First-principles data

| Compound | System | Method | Remark | O-C distance in the transition state (breaking bond) [Å] | Magnitude of the transition state's imaginary frequency (rigid slab) [cm-1] | Net Bader charge on the adsorbate in the transition state [e] | Zero-point correction to the forward barrier [eV] |
|---|---|---|---|---|---|---|---|
| CO2(ads) → CO(ads) + O(ads) on tetragonal WSi2(112) (Si termination, O precoverage 12.9 nm⁻²) | 1.24 nm² cell | rev-vdW-DF2 | the surface itself rearranges; the layer rearranges into a higher form than its reference, and a lower one may exist; may include a further rebuilding of the surface | 1.95 | 134 | -1.58 | -0.06 |